sphalerite zinc selenide (under biaxial strain of +1.2% in the (001) plane) was studied in rev-vdW-DF2, where its electron effective mass equals 0.09 m0. In the lab, unstrained ZnSe (cubic, F-43m) shows an electron mass of 0.17 m_e.